Simulation summary

With r2SCAN meta-GGA, we obtain for a Ga atom (bonded to 5 O; to 4 O without the defect; 2.87 Å from the defect) at interstitial H (charge -1; as a hydroxyl; nearest metals Zn at 2.3 Å, In at 2.6 Å, In at 2.7 Å, In at 2.8 Å and Ga at 2.9 Å) in InGaZnO4 (amorphous, low density, 4.75 g/cm³) (remark: such values missed their lab check; a learned potential made the glass; metals trap two of the electrons, and in HSE06 such forms are almost never as stable as charge +1; includes a lasting rearrangement of the glass) a nuclear quadrupole coupling constant C_Q of ⁷¹Ga of 16.0 MHz and a η (EFG) of 0.85.
Calculations on a Ga atom (bonded to 4 O; to 5 O without the defect; 2.17 Å from the defect) at an O vacancy holding one H (charge +1; as H on metal; the missing O was bonded to 3 Ga; nearest metals Ga at 1.9 Å, Ga at 2.2 Å, Ga at 2.3 Å, Ga at 3.3 Å and Ga at 3.7 Å) in Ga2O3 in the amorphous state with r2SCAN meta-GGA (remark: such values missed their lab check; a learned potential made the glass) yield a nuclear quadrupole coupling constant C_Q of ⁷¹Ga of 23.3 MHz and a η (EFG) of 0.43.